First-principles data

Within PBE0-D3(BJ), gaseous ReI2 is found to have a Re-I bond distance, center to ligand of 2.604 Å, an intrinsic atomic orbital charge on the central Re of 0.79 e and a Bader charge of the central Re atom of 0.84 e.